First-principles data

* C₆H₈N₂O₂ (P2₁/c), +2% biaxial strain parallel to (010): r²SCAN0 calculated VBM–CBM gap 4.2 eV